Relaxed structures from a DFT study of the reaction O-SiH2(NMe2)* + H2O → O-SiH2(OH)* + HNMe2 (co-reactant's ligand exchange; following O-H* + SiH2(NMe2)2 → O-SiH2(NMe2)* + HNMe2; the grafted Si is bonded to one O of the surface) on α-cristobalite SiO2(101) with 4.9 single silanols per nm²

They can include metastable forms, forms that only their symmetry keeps from distorting, and reference structures, such as a clean host or a free molecule. Many lattices were held, and may come from another functional. Learned potentials proposed many of the starting structures, and made any amorphous part.

A slab (2 C, 23 H, 1 N, 64 O and 33 Si atoms), relaxed in r2SCAN+rVV10 with the first 40 atoms held:
123
Lattice="12.8567 0 0 -2.0524 12.6918 0 0 0 25" pbc="T T F"
H 7.08 2.814 6
H 3.353 5.987 6
H -0.375 9.16 6
H 8.755 12.333 6
H 1.73 0.184 6.474
H 10.859 3.357 6.474
H 7.132 6.53 6.474
H 3.405 9.703 6.474
O 5.86 1.102 7.332
O 2.133 4.275 7.332
O 11.262 7.448 7.332
O 7.535 10.621 7.332
Si 6.589 2.542 7.355
Si 2.862 5.715 7.355
Si -0.866 8.888 7.355
Si 8.264 12.061 7.355
Si 2.254 0.295 7.843
O 9.267 0.518 7.774
Si 11.383 3.467 7.843
O 5.539 3.691 7.774
Si 7.656 6.64 7.843
O 1.812 6.864 7.774
Si 3.929 9.813 7.843
O 10.941 10.037 7.774
O 0 2.816 7.898
O 9.129 5.989 7.898
O 5.402 9.162 7.898
O 1.675 12.335 7.898
Si 5.232 0.017 8.345
O 2.383 1.84 8.29
Si 1.505 3.19 8.345
O 11.512 5.013 8.29
Si 10.634 6.363 8.345
O 7.785 8.186 8.29
Si 6.907 9.536 8.345
O 4.058 11.358 8.29
O 7.806 2.577 8.414
O 4.078 5.75 8.414
O 0.351 8.923 8.414
O 9.481 12.096 8.414
Si 9.108 1.722 8.848
O 10.409 2.678 8.865
Si 5.377 4.889 8.854
O 6.679 5.846 8.866
Si 1.651 8.069 8.862
O 2.958 9.018 8.865
Si 10.775 11.238 8.85
O -0.773 12.188 8.867
O 5.285 0.647 9.826
O 1.538 3.828 9.825
O 10.669 7.006 9.822
O 6.898 10.162 9.835
O 8.929 1.151 10.347
O 5.178 4.285 10.341
O 10.519 10.671 10.34
O 1.462 7.546 10.383
O 0.089 2.144 11.224
O 9.17 5.35 11.202
O 1.778 11.634 11.192
Si 4.596 0.367 11.253
Si 0.873 3.562 11.266
Si 9.979 6.753 11.252
O 5.48 8.509 11.309
Si 6.262 9.928 11.298
O 3.555 1.567 11.557
O -0.144 4.77 11.604
O 8.97 7.966 11.585
O 5.257 11.14 11.659
Si 9.408 1.387 11.875
Si 5.644 4.484 11.881
Si 1.911 7.732 11.934
Si 11.045 10.852 11.86
O -0.338 10.222 11.985
O 10.869 0.76 12.142
O 7.13 3.9 12.125
O 9.535 2.955 12.243
O 5.734 6.05 12.246
O 3.381 7.116 12.178
O -1.677 12.412 12.267
O 5.733 0.399 12.407
Si 12.422 1.113 12.37
O 2.031 3.559 12.398
Si 8.669 4.314 12.351
O 11.129 6.741 12.39
Si 4.94 7.445 12.416
O 2.005 9.282 12.398
O 7.448 9.959 12.396
Si 1.169 10.67 12.358
Si 3.343 2.665 12.731
Si -0.398 5.89 12.747
Si 8.752 9.073 12.749
O 8.337 0.637 12.822
O 4.613 3.666 12.828
O 0.855 6.907 12.849
O 10.032 10.059 12.845
Si 5.045 12.295 12.77
O 1.221 11.508 13.74
O -0.195 1.811 13.827
O 8.889 5.019 13.808
O 5.168 8.038 13.91
H 3.168 0.909 14.076
O 3.028 1.871 14.121
H 9.796 4.978 14.148
H 0.717 1.775 14.153
O -0.746 5.153 14.16
H 8.695 7.409 14.25
H 6.082 8.198 14.182
O 8.409 8.327 14.156
O 4.885 11.622 14.23
H -0.416 4.253 14.276
H 1.881 11.3 14.489
H 3.59 9.253 15.099
H 1.888 9.138 15.579
Si 4.243 11.928 15.695
H 5.945 0.666 15.848
C 2.857 9.578 15.84
N 2.747 11.045 15.842
H 0.802 11.11 16.634
H 5.227 11.492 16.711
H 3.155 9.196 16.825
C 1.793 11.522 16.85
H 1.723 12.612 16.817
H 2.076 11.216 17.865

A slab (2 C, 23 H, 1 N, 64 O and 33 Si atoms), relaxed in r2SCAN+rVV10 with the first 40 atoms held:
123
Lattice="12.8567 0 0 -2.0524 12.6918 0 0 0 25" pbc="T T F"
H 7.08 2.814 6
H 3.353 5.987 6
H -0.375 9.16 6
H 8.755 12.333 6
H 1.73 0.184 6.474
H 10.859 3.357 6.474
H 7.132 6.53 6.474
H 3.405 9.703 6.474
O 5.86 1.102 7.332
O 2.133 4.275 7.332
O 11.262 7.448 7.332
O 7.535 10.621 7.332
Si 6.589 2.542 7.355
Si 2.862 5.715 7.355
Si -0.866 8.888 7.355
Si 8.264 12.061 7.355
Si 2.254 0.295 7.843
O 9.267 0.518 7.774
Si 11.383 3.467 7.843
O 5.539 3.691 7.774
Si 7.656 6.64 7.843
O 1.812 6.864 7.774
Si 3.929 9.813 7.843
O 10.941 10.037 7.774
O 0 2.816 7.898
O 9.129 5.989 7.898
O 5.402 9.162 7.898
O 1.675 12.335 7.898
Si 5.232 0.017 8.345
O 2.383 1.84 8.29
Si 1.505 3.19 8.345
O 11.512 5.013 8.29
Si 10.634 6.363 8.345
O 7.785 8.186 8.29
Si 6.907 9.536 8.345
O 4.058 11.358 8.29
O 7.806 2.577 8.414
O 4.078 5.75 8.414
O 0.351 8.923 8.414
O 9.481 12.096 8.414
Si 10.776 11.238 8.85
Si 9.109 1.721 8.853
O 10.409 2.679 8.865
Si 5.378 4.892 8.857
O 6.681 5.846 8.865
Si 1.65 8.066 8.854
O 2.955 9.02 8.867
O -0.772 12.188 8.868
O 5.24 0.635 9.842
O 1.524 3.852 9.809
O 10.667 7.009 9.821
O 6.938 10.173 9.824
O 10.535 10.663 10.34
O 8.944 1.151 10.355
O 5.185 4.329 10.363
O 1.45 7.505 10.358
O 0.134 2.133 11.224
O 9.203 5.332 11.21
O 5.479 8.496 11.226
Si 4.604 0.39 11.306
Si 0.872 3.578 11.251
Si 9.987 6.749 11.254
Si 6.264 9.915 11.26
O 1.754 11.668 11.281
O -0.183 4.754 11.593
O 8.963 7.949 11.589
O 5.246 11.123 11.589
O 3.592 1.597 11.669
Si 9.42 1.368 11.891
Si 5.659 4.528 11.902
Si 1.917 7.688 11.899
Si 11.04 10.841 11.866
O -0.348 10.193 12.024
O 7.139 3.928 12.135
O 3.397 7.092 12.125
O 10.898 0.776 12.156
O 9.521 2.934 12.275
O 2.051 3.643 12.347
O 5.768 6.092 12.298
O 2.017 9.244 12.329
O -1.666 12.398 12.272
O 5.777 0.387 12.422
Si 12.457 1.115 12.379
Si 8.685 4.31 12.365
O 11.141 6.758 12.39
Si 4.94 7.476 12.373
O 7.42 9.932 12.391
Si 1.17 10.618 12.367
Si -0.402 5.88 12.739
Si 8.735 9.06 12.747
O 8.365 0.578 12.822
Si 3.335 2.752 12.782
O 0.875 6.87 12.832
O 10.008 10.057 12.837
Si 5.07 12.236 12.757
O 4.629 3.727 12.86
O -0.127 1.812 13.829
O 8.913 5.026 13.816
O 5.136 8.2 13.824
O 1.292 11.321 13.811
H 0.812 1.864 14.086
O 2.874 2.137 14.2
H 9.82 4.979 14.155
O -0.756 5.154 14.156
H 6.04 8.194 14.172
O 8.394 8.319 14.157
H 4.853 10.549 14.207
O 4.92 11.512 14.2
H -0.402 4.267 14.294
H 8.699 7.408 14.258
H 3.285 1.364 14.685
Si 1.419 11.344 15.436
H 5.767 0.277 15.607
H 2.577 10.514 15.83
N 3.687 0.287 15.98
H 0.151 10.852 16.015
H 5.103 1.847 16.111
C 5.048 0.763 16.267
H 1.699 0.527 16.655
C 2.708 0.847 16.921
H 2.741 1.941 16.873
H 5.335 0.552 17.305
H 2.911 0.542 17.956

A slab (2 C, 23 H, 1 N, 64 O and 33 Si atoms), relaxed in r2SCAN+rVV10 with the first 40 atoms held:
123
Lattice="12.8567 0 0 -2.0524 12.6918 0 0 0 25" pbc="T T F"
H 7.08 2.814 6
H 3.353 5.987 6
H -0.375 9.16 6
H 8.755 12.333 6
H 1.73 0.184 6.474
H 10.859 3.357 6.474
H 7.132 6.53 6.474
H 3.405 9.703 6.474
O 5.86 1.102 7.332
O 2.133 4.275 7.332
O 11.262 7.448 7.332
O 7.535 10.621 7.332
Si 6.589 2.542 7.355
Si 2.862 5.715 7.355
Si -0.866 8.888 7.355
Si 8.264 12.061 7.355
Si 2.254 0.295 7.843
O 9.267 0.518 7.774
Si 11.383 3.467 7.843
O 5.539 3.691 7.774
Si 7.656 6.64 7.843
O 1.812 6.864 7.774
Si 3.929 9.813 7.843
O 10.941 10.037 7.774
O 0 2.816 7.898
O 9.129 5.989 7.898
O 5.402 9.162 7.898
O 1.675 12.335 7.898
Si 5.232 0.017 8.345
O 2.383 1.84 8.29
Si 1.505 3.19 8.345
O 11.512 5.013 8.29
Si 10.634 6.363 8.345
O 7.785 8.186 8.29
Si 6.907 9.536 8.345
O 4.058 11.358 8.29
O 7.806 2.577 8.414
O 4.078 5.75 8.414
O 0.351 8.923 8.414
O 9.481 12.096 8.414
Si 10.776 11.239 8.849
Si 9.11 1.721 8.853
O 10.409 2.679 8.865
Si 5.377 4.891 8.859
O 6.681 5.846 8.866
Si 1.65 8.064 8.853
O 2.953 9.021 8.867
O -0.772 12.187 8.868
O 5.228 0.629 9.847
O 1.523 3.862 9.803
O 10.67 7.01 9.82
O 6.944 10.172 9.823
O 10.532 10.669 10.341
O 8.95 1.152 10.357
O 5.185 4.328 10.365
O 1.45 7.488 10.351
O 0.16 2.129 11.224
Si 0.88 3.583 11.247
O 9.206 5.331 11.208
O 5.476 8.498 11.219
Si 4.612 0.392 11.325
Si 9.991 6.748 11.253
Si 6.266 9.915 11.258
O 1.759 11.671 11.314
O -0.188 4.745 11.594
O 8.968 7.949 11.588
O 5.254 11.127 11.583
O 3.601 1.593 11.71
Si 9.431 1.369 11.891
Si 5.664 4.529 11.903
Si 1.921 7.672 11.89
Si 11.038 10.842 11.866
O -0.353 10.184 12.021
O 7.144 3.927 12.132
O 3.402 7.08 12.119
O 10.913 0.783 12.151
O 9.527 2.936 12.276
O 2.069 3.667 12.329
O 5.78 6.096 12.292
O 2.021 9.231 12.304
O -1.657 12.396 12.281
O 5.795 0.385 12.429
Si 12.472 1.118 12.38
Si 8.688 4.31 12.364
O 11.145 6.757 12.389
Si 4.943 7.474 12.367
O 7.42 9.925 12.392
Si 1.168 10.597 12.369
Si -0.401 5.875 12.738
Si 8.736 9.058 12.748
O 8.383 0.575 12.825
Si 3.336 2.77 12.8
O 0.879 6.861 12.828
O 10.006 10.059 12.839
Si 5.088 12.233 12.761
O 4.638 3.736 12.87
O -0.114 1.823 13.827
O 8.915 5.03 13.814
O 5.136 8.2 13.817
O 1.296 11.241 13.843
H 0.827 1.912 14.07
O 2.84 2.2 14.222
H 9.822 4.984 14.153
O -0.755 5.151 14.157
H 8.691 7.395 14.246
H 6.038 8.191 14.17
O 8.403 8.314 14.158
H 4.865 10.533 14.188
O 4.96 11.494 14.198
H -0.409 4.259 14.29
H 3.152 1.395 14.744
H -0.823 11.586 15.247
Si 0.647 11.44 15.322
H 3.269 12.463 15.455
N 3.321 0.244 15.951
C 4.762 0.29 16.234
H 1.035 10.283 16.165
H 5.097 1.333 16.26
H 1.473 0.86 16.762
C 2.537 0.894 17.007
H 2.836 1.944 17.085
H 2.946 12.521 17.203
H 2.689 0.42 17.986

A slab (2 C, 23 H, 1 N, 64 O and 33 Si atoms), relaxed in r2SCAN+rVV10 with the first 40 atoms held:
123
Lattice="12.8567 0 0 -2.0524 12.6918 0 0 0 25" pbc="T T F"
H 7.08 2.814 6
H 3.353 5.987 6
H -0.375 9.16 6
H 8.755 12.333 6
H 1.73 0.184 6.474
H 10.859 3.357 6.474
H 7.132 6.53 6.474
H 3.405 9.703 6.474
O 5.86 1.102 7.332
O 2.133 4.275 7.332
O 11.262 7.448 7.332
O 7.535 10.621 7.332
Si 6.589 2.542 7.355
Si 2.862 5.715 7.355
Si -0.866 8.888 7.355
Si 8.264 12.061 7.355
Si 2.254 0.294 7.843
O 9.266 0.518 7.774
Si 11.383 3.467 7.843
O 5.539 3.691 7.774
Si 7.656 6.64 7.843
O 1.812 6.864 7.774
Si 3.929 9.813 7.843
O 10.942 10.037 7.774
O 0 2.816 7.898
O 9.129 5.989 7.898
O 5.402 9.162 7.898
O 1.675 12.335 7.898
Si 5.232 0.017 8.345
O 2.383 1.84 8.29
Si 1.505 3.19 8.345
O 11.512 5.013 8.29
Si 10.634 6.363 8.345
O 7.785 8.186 8.29
Si 6.907 9.536 8.345
O 4.058 11.358 8.29
O 7.806 2.577 8.414
O 4.078 5.75 8.414
O 0.351 8.923 8.414
O 9.48 12.096 8.414
Si 9.108 1.722 8.849
O 10.409 2.677 8.865
Si 5.377 4.889 8.854
O 6.679 5.847 8.867
Si 1.652 8.069 8.861
O 2.959 9.018 8.866
Si 10.775 11.238 8.851
O -0.773 12.188 8.868
O 5.285 0.648 9.827
O 1.537 3.83 9.825
O 10.667 7.007 9.822
O 6.904 10.162 9.834
O 8.93 1.151 10.349
O 5.178 4.287 10.342
O 10.521 10.672 10.341
O 1.46 7.546 10.382
O 0.086 2.148 11.226
O 9.168 5.354 11.205
O 1.773 11.638 11.19
Si 4.595 0.37 11.253
Si 0.872 3.566 11.265
Si 9.977 6.757 11.252
O 5.478 8.514 11.31
Si 6.262 9.931 11.295
O 3.556 1.571 11.557
O -0.144 4.775 11.604
O 8.969 7.969 11.588
O 5.259 11.149 11.643
Si 9.407 1.39 11.877
Si 5.642 4.488 11.882
Si 1.91 7.736 11.932
Si 11.044 10.855 11.861
O -0.339 10.225 11.992
O 10.867 0.764 12.149
O 7.128 3.905 12.13
O 9.533 2.958 12.244
O 5.732 6.055 12.246
O 3.379 7.119 12.176
O -1.678 12.416 12.265
O 5.731 0.397 12.409
Si 12.422 1.117 12.372
O 2.03 3.563 12.396
Si 8.668 4.317 12.353
O 11.128 6.745 12.39
Si 4.938 7.449 12.416
O 2.006 9.286 12.393
O 7.445 9.964 12.397
Si 1.169 10.674 12.358
Si 3.341 2.669 12.731
Si -0.399 5.896 12.747
O 8.334 0.64 12.822
O 4.61 3.671 12.828
O 0.854 6.913 12.849
Si 8.749 9.078 12.751
O 10.029 10.064 12.846
Si 5.045 12.294 12.764
O 1.226 11.512 13.741
O -0.19 1.813 13.829
O 8.892 5.022 13.811
O 5.163 8.042 13.91
H 3.168 0.915 14.08
H 0.724 1.781 14.15
O 3.021 1.876 14.12
H 9.8 4.98 14.148
O -0.746 5.162 14.162
H 6.078 8.202 14.183
O 8.404 8.336 14.159
O 4.892 11.601 14.213
H -0.411 4.264 14.282
H 8.695 7.421 14.257
H 1.892 11.306 14.484
H 3.525 9.213 15.083
H 1.824 9.16 15.575
Si 4.293 11.851 15.705
C 2.811 9.562 15.83
N 2.76 11.032 15.841
H 6.069 0.593 15.945
H 0.822 11.158 16.644
H 5.278 11.309 16.67
H 3.103 9.162 16.81
H 1.794 12.628 16.829
C 1.827 11.536 16.856
H 2.105 11.216 17.868

A slab (2 C, 25 H, 1 N, 65 O and 33 Si atoms), relaxed in r2SCAN+rVV10 with the first 40 atoms held:
126
Lattice="12.8567 0 0 -2.0524 12.6918 0 0 0 25" pbc="T T F"
H 7.08 2.814 6
H 3.353 5.987 6
H -0.375 9.16 6
H 8.755 12.333 6
H 1.73 0.184 6.474
H 10.859 3.357 6.474
H 7.132 6.53 6.474
H 3.405 9.703 6.474
O 5.86 1.102 7.332
O 2.133 4.275 7.332
O 11.262 7.448 7.332
O 7.535 10.621 7.332
Si 6.589 2.542 7.355
Si 2.862 5.715 7.355
Si -0.866 8.888 7.355
Si 8.264 12.061 7.355
Si 2.254 0.294 7.843
O 9.266 0.518 7.774
Si 11.383 3.467 7.843
O 5.539 3.691 7.774
Si 7.656 6.64 7.843
O 1.812 6.864 7.774
Si 3.929 9.813 7.843
O 10.942 10.037 7.774
O 0 2.816 7.898
O 9.129 5.989 7.898
O 5.402 9.162 7.898
O 1.675 12.335 7.898
Si 5.232 0.017 8.345
O 2.383 1.84 8.29
Si 1.505 3.19 8.345
O 11.512 5.013 8.29
Si 10.634 6.363 8.345
O 7.785 8.186 8.29
Si 6.907 9.536 8.345
O 4.058 11.358 8.29
O 7.806 2.577 8.414
O 4.078 5.75 8.414
O 0.351 8.923 8.414
O 9.48 12.096 8.414
Si 9.109 1.72 8.854
O 10.409 2.678 8.867
Si 5.378 4.889 8.85
O 6.679 5.848 8.866
Si 1.652 8.065 8.853
O 2.952 9.023 8.866
Si 10.78 11.238 8.854
O -0.773 12.193 8.867
O 5.204 0.638 9.845
O 1.512 3.878 9.794
O 10.667 7.011 9.821
O 6.928 10.193 9.819
O 5.195 4.272 10.334
O 1.472 7.48 10.35
O 8.94 1.151 10.359
O 10.581 10.667 10.353
O 0.132 2.172 11.227
Si 0.849 3.626 11.232
O 9.196 5.36 11.23
O 5.451 8.549 11.217
Si 4.583 0.447 11.326
Si 9.988 6.774 11.259
Si 6.256 9.954 11.262
O 1.729 11.732 11.377
O -0.214 4.797 11.566
O 8.972 7.986 11.581
O 5.25 11.168 11.609
O 3.596 1.667 11.715
Si 9.436 1.377 11.887
Si 5.685 4.528 11.857
Si 1.946 7.682 11.886
Si 11.072 10.87 11.885
O 10.912 0.785 12.144
O 7.15 3.908 12.132
O 5.831 6.109 12.132
O 3.423 7.079 12.142
O -0.323 10.229 12.112
O 9.539 2.946 12.258
O 2.037 3.739 12.312
Si 4.979 7.462 12.328
O 2.054 9.246 12.273
O -1.645 12.435 12.262
O 5.797 0.463 12.411
Si 12.467 1.143 12.378
Si 8.691 4.314 12.368
O 11.14 6.796 12.398
O 7.419 9.961 12.386
Si 1.212 10.617 12.441
Si -0.401 5.912 12.731
Si 8.742 9.1 12.738
O 8.391 0.589 12.842
Si 3.313 2.867 12.784
O 0.888 6.888 12.825
O 10.01 10.099 12.838
Si 5.068 12.284 12.763
O 4.631 3.812 12.853
O -0.136 1.844 13.827
O 8.911 5.006 13.831
O 5.242 8.062 13.811
O 1.42 11.194 13.94
H 0.791 1.875 14.124
O -0.745 5.178 14.146
H 6.163 8.177 14.09
O 8.39 8.361 14.148
O 2.833 2.327 14.228
H 9.82 4.968 14.165
O 4.827 11.588 14.19
H -0.372 4.299 14.291
H 8.73 7.467 14.276
H 2.062 10.743 14.593
H 5.38 0.928 14.685
H 3.475 1.764 14.736
H 2.144 12.648 14.66
H 3.432 8.405 14.957
O 4.597 0.679 15.191
H 1.764 8.592 15.546
Si 4.617 10.924 15.667
C 2.818 8.808 15.758
H 5.617 9.852 15.834
N 3.005 10.265 15.87
H 3.086 8.298 16.692
H 4.784 11.988 16.676
H 1.15 10.597 16.807
C 2.211 10.791 16.994
H 2.354 11.866 17.091
H 2.484 10.302 17.938

A slab (2 C, 25 H, 1 N, 65 O and 33 Si atoms), relaxed in r2SCAN+rVV10 with the first 40 atoms held:
126
Lattice="12.8567 0 0 -2.0524 12.6918 0 0 0 25" pbc="T T F"
H 7.08 2.814 6
H 3.353 5.987 6
H -0.375 9.16 6
H 8.755 12.333 6
H 1.73 0.184 6.474
H 10.859 3.357 6.474
H 7.132 6.53 6.474
H 3.405 9.703 6.474
O 5.86 1.102 7.332
O 2.133 4.275 7.332
O 11.262 7.448 7.332
O 7.535 10.621 7.332
Si 6.589 2.542 7.355
Si 2.862 5.715 7.355
Si -0.866 8.888 7.355
Si 8.264 12.061 7.355
Si 2.254 0.294 7.843
O 9.266 0.518 7.774
Si 11.383 3.467 7.843
O 5.539 3.691 7.774
Si 7.656 6.64 7.843
O 1.812 6.864 7.774
Si 3.929 9.813 7.843
O 10.942 10.037 7.774
O 0 2.816 7.898
O 9.129 5.989 7.898
O 5.402 9.162 7.898
O 1.675 12.335 7.898
Si 5.232 0.017 8.345
O 2.383 1.84 8.29
Si 1.505 3.19 8.345
O 11.512 5.013 8.29
Si 10.634 6.363 8.345
O 7.785 8.186 8.29
Si 6.907 9.536 8.345
O 4.058 11.358 8.29
O 7.806 2.577 8.414
O 4.078 5.75 8.414
O 0.351 8.923 8.414
O 9.48 12.096 8.414
Si 9.111 1.722 8.846
Si 10.771 11.237 8.847
O 10.411 2.679 8.865
Si 5.378 4.891 8.853
O 6.679 5.848 8.866
Si 1.65 8.064 8.859
O 2.952 9.022 8.867
O -0.771 12.182 8.87
O 1.561 3.852 9.812
O 10.69 7.02 9.814
O 6.91 10.164 9.835
O 5.237 0.61 9.854
O 8.952 1.153 10.347
O 5.202 4.286 10.344
O 10.475 10.668 10.326
O 1.465 7.49 10.36
O 0.248 2.077 11.202
O 9.224 5.334 11.173
Si 10.021 6.742 11.247
Si 4.673 0.385 11.348
Si 0.928 3.545 11.256
O 5.495 8.542 11.336
Si 6.307 9.942 11.315
O 1.873 11.648 11.449
O -0.16 4.683 11.612
O 9 7.934 11.602
O 3.643 1.572 11.733
O 5.336 11.173 11.7
Si 9.509 1.389 11.85
O -0.315 10.125 11.803
Si 11.077 10.798 11.819
Si 5.72 4.513 11.864
Si 1.946 7.646 11.903
O 10.979 0.763 12.054
O 7.194 3.893 12.094
O 3.43 7.048 12.11
O 9.625 2.958 12.216
O 5.833 6.082 12.202
Si 12.532 1.063 12.338
Si 8.735 4.3 12.326
O -1.597 12.345 12.256
O 5.887 0.476 12.428
O 2.095 3.617 12.372
O 11.181 6.718 12.375
Si 4.969 7.436 12.404
O 2.012 9.191 12.365
O 7.51 9.947 12.396
Si 1.131 10.546 12.385
Si -0.374 5.83 12.739
O 8.494 0.639 12.841
Si 3.402 2.77 12.801
O 0.916 6.798 12.827
Si 8.8 9.049 12.761
O 10.099 10.014 12.843
Si 5.186 12.321 12.834
O 4.696 3.737 12.854
O -0.109 1.765 13.797
O 8.947 5.008 13.784
O 5.124 7.978 13.923
O 0.896 11.117 13.882
H 0.799 1.749 14.136
H 9.854 4.967 14.126
O -0.74 5.117 14.161
H 8.706 7.379 14.241
H 6.014 8.204 14.222
O 8.471 8.314 14.175
H 1.508 11.809 14.212
H 5.25 0.468 14.282
O 3 2.176 14.264
H -0.414 4.216 14.285
O 5.001 11.768 14.316
H 3.568 1.533 14.712
H 3.419 10.048 14.813
O 2.754 12.688 15.005
Si 3.761 11.355 15.402
H 1.346 10.767 16.06
H 2.574 8.807 16.486
N 2.145 10.853 16.689
H 4.536 11.446 16.659
H 3.647 0.109 17.249
C 2.409 9.534 17.281
C 1.855 11.856 17.723
H 1.576 9.207 17.91
H 3.312 9.598 17.893
H 2.754 12.001 18.326
H 1.037 11.535 18.377

A slab (2 C, 25 H, 1 N, 65 O and 33 Si atoms), relaxed in r2SCAN+rVV10 with the first 40 atoms held:
126
Lattice="12.8567 0 0 -2.0524 12.6918 0 0 0 25" pbc="T T F"
H 7.08 2.814 6
H 3.353 5.987 6
H -0.375 9.16 6
H 8.755 12.333 6
H 1.73 0.184 6.474
H 10.859 3.357 6.474
H 7.132 6.53 6.474
H 3.405 9.703 6.474
O 5.86 1.102 7.332
O 2.133 4.275 7.332
O 11.262 7.448 7.332
O 7.535 10.621 7.332
Si 6.589 2.542 7.355
Si 2.862 5.715 7.355
Si -0.866 8.888 7.355
Si 8.264 12.061 7.355
Si 2.254 0.294 7.843
O 9.266 0.518 7.774
Si 11.383 3.467 7.843
O 5.539 3.691 7.774
Si 7.656 6.64 7.843
O 1.812 6.864 7.774
Si 3.929 9.813 7.843
O 10.942 10.037 7.774
O 0 2.816 7.898
O 9.129 5.989 7.898
O 5.402 9.162 7.898
O 1.675 12.335 7.898
Si 5.232 0.017 8.345
O 2.383 1.84 8.29
Si 1.505 3.19 8.345
O 11.512 5.013 8.29
Si 10.634 6.363 8.345
O 7.785 8.186 8.29
Si 6.907 9.536 8.345
O 4.058 11.358 8.29
O 7.806 2.577 8.414
O 4.078 5.75 8.414
O 0.351 8.923 8.414
O 9.48 12.096 8.414
Si 9.108 1.723 8.849
Si 10.778 11.239 8.846
O 10.41 2.677 8.865
Si 5.376 4.89 8.86
O 6.68 5.846 8.866
Si 1.645 8.067 8.858
O 2.959 9.011 8.868
O -0.772 12.19 8.868
O 5.305 0.646 9.827
O 1.552 3.833 9.822
O 10.686 7.007 9.819
O 6.901 10.116 9.861
O 10.531 10.672 10.336
O 8.938 1.157 10.354
O 5.183 4.306 10.356
O 1.381 7.542 10.362
O 0.129 2.115 11.199
O 9.209 5.322 11.185
O 1.876 11.568 11.18
Si 4.64 0.327 11.257
Si 0.903 3.539 11.262
Si 10.017 6.724 11.25
O 5.544 8.462 11.423
Si 6.321 9.873 11.351
O 3.571 1.494 11.579
O -0.13 4.724 11.623
O 9.003 7.929 11.601
O 5.326 11.09 11.736
Si -1.748 10.848 11.836
Si 9.444 1.384 11.875
Si 5.655 4.471 11.901
O 3.379 7.009 11.948
Si 1.916 7.673 11.887
O -0.277 10.209 11.922
O 10.906 0.75 12.121
O 7.153 3.893 12.106
O 9.561 2.947 12.266
Si 8.689 4.305 12.343
O 5.725 6.016 12.345
Si 1.231 10.613 12.335
O -1.625 12.403 12.259
O 5.786 0.37 12.406
Si 12.462 1.097 12.353
O 2.068 3.522 12.385
O 11.167 6.713 12.384
O 2.044 9.212 12.39
O 7.529 9.918 12.437
Si 4.869 7.39 12.451
Si 3.366 2.616 12.733
O 8.389 0.623 12.833
O 4.649 3.596 12.827
Si -0.37 5.854 12.758
O 0.895 6.855 12.848
Si 8.857 9.049 12.756
O 10.116 10.052 12.834
Si 5.097 12.285 12.793
O 1.244 11.461 13.711
O -0.162 1.801 13.809
O 8.896 5.041 13.789
O 4.764 7.931 13.95
H 3.15 0.869 14.071
H 0.75 1.77 14.137
O 3.027 1.832 14.126
H 9.798 5.001 14.143
O -0.73 5.133 14.175
H 8.672 7.349 14.202
O 8.687 8.317 14.207
H -0.411 4.229 14.295
O 4.941 11.668 14.292
H 5.451 8.428 14.467
H 1.899 11.325 14.48
H 6.315 10.239 14.965
H 7.3 9.064 15.164
H 3.525 9.378 15.286
O 6.408 9.38 15.4
H 5.871 0.881 15.606
Si 4.205 12.148 15.681
H 1.867 9.328 15.891
N 2.729 11.248 15.875
C 2.85 9.789 16.037
H 0.769 11.381 16.626
H 3.728 0.212 16.659
C 1.753 11.824 16.811
H 5.163 11.886 16.778
H 3.217 9.519 17.036
H 2.023 11.633 17.858
